Calculated properties

When a substitutional N dopant in diamond (C) (in the q = -1 charge state) is calculated with r2SCAN meta-GGA, the d_N–C (3 nearest C) is 1.44 Å, the force constant k of the N–C stretch (3 nearest C atoms) is 18.6 eV/Å², the separation between nitrogen and its 4th closest neighboring carbon atom is 2.19 Å and the spring constant along the line from nitrogen to the 4th closest carbon atom is 10.7 eV/Å².